Fluorine on the sulfur site in Cd₄BeS₅ in I-4 (Wyckoff site 8g, x = 0.08, y = 0.82, z = 0.79) was studied in r2SCAN with HSE06 band edges (remark: further charges may be stable), where its transition level above valence band (+1/-1) equals 1.93 eV and its transition level below conduction band (+1/-1) equals 0.66 eV.
Within r2SCAN+rVV10, the neutral magnesium vacancy in Mg₂P₂Se₆ in R-3 (Mg-rich) is found to have a formation energy of 5.06 eV.
Within PBE0, a complex of boron on the aluminum site and boron on the aluminum site in wurtzite aluminum nitride in P6₃mc (remark: some electrons of B_Al–B_Al(-2) may be the host's own) is found to have a transition level above valence band (0/-2) of 5.50 eV.
Within PBE0, F on O's site next to a vacancy of O in alpha-quartz GeO2 in P3121 is found to have a binding energy (positive if they attract) (F_O(+1) + v_O(0) → F_O–v_O(+1)) of 0.36 eV and a binding energy (positive if they attract) (F_O(-1) + v_O(0) → F_O–v_O(-1)) of 0.59 eV.
A tellurium-on-mercury antisite in HgCd₃Te₄ in P-4m2 was studied in r2SCAN+rVV10 with HSE06 band edges (remark: further charges may be stable), where its zero phonon line (electron capture at charge +1) equals 0.77 eV, its relaxation energy (electron capture at charge +1) equals 0.44 eV, its mean phonon energy (electron capture at charge +1) equals 13 meV, its lower bound on the Huang Rhys factor (electron capture at charge +1) equals 34.5 and its classical barrier to nonradiative capture (electron capture at charge +1) equals 0.06 eV.
Within DFT (r2SCAN), a (110)-oriented surface of La₃CuO₆ in P2/m (terminated by O over O and LaO) is found to have a surface energy of 0.80 J/m².
A (20-1)-oriented surface of Sc₂Nb in C2/m (terminated by Sc over Sc and Nb) was studied in DFT (r2SCAN), where its outer atoms move out from slab middle (Sc) equals -0.21 Å.
A (101)-oriented surface of BeSnSb₂ in I-42d (terminated by a half layer of Sb over Be) was studied in r2SCAN+rVV10, where its surface energy equals 0.85 J/m².
Magnesium on the gallium site in AgCuInGaTe₄ in I-4 was studied in hybrid DFT (HSE06), where its transition level above valence band (0/-1) equals 0.03 eV and its transition level below conduction band (0/-1) equals 1.08 eV.
A complex of substitutional carbon and an oxygen interstitial defect in diamond cubic silicon in Fd-3m was studied in DFT (r2SCAN), where its binding energy (positive if they attract) (C_Si(0) + O_i(0) → C_Si–O_i(0)) equals 0.57 eV.
Within hybrid DFT (HSE06), a (10-10)-oriented surface of BaSrAs₂ in P-62m (terminated by Ba over 2 As, from the bulk band edges) is found to have an electron affinity of 2.23 eV.
A native sulfur interstitial in Bi₂OS₂ in P4/nmm (Δμ at the growth limit of lowest defect ΔHf) was studied in r2SCAN+rVV10 with HSE06 band edges, where its formation energy with Fermi level in mid gap equals 1.79 eV.
Within r2SCAN with HSE06 band edges, interstitial Se in Ga2GeSe in I-42d is found to have a zero phonon line (electron capture at charge +2) of 0.74 eV and a relaxation energy (electron capture at charge +2) of 0.70 eV.
Within DFT (r2SCAN), an isolated Y impurity in Ru₅Si₃ in Pbam (remark: it replaces Si) is found to have a heat of solution at saturation of 2.66 eV and a change of volume of 12.8 Å³ per solute atom.
Within hybrid DFT (HSE06), Li migration by the interstitial mechanism in YOF (rhombohedral, charge +1) (remark: The lowest form's or the saddle's largest moves, in the smaller cell and then in HSE06, add up to over 0.8 Å, so HSE06's value is less sure; this method missed its lab check) is found to have a migration barrier (within the (0 0 1) plane) of 1.92 eV.
A (111)-oriented surface of Y₃InO in Pm-3m (terminated by a half layer of O over Y₃In) was studied in DFT (r2SCAN), where its tensile surface stress averaged over directions equals 0.4 N/m.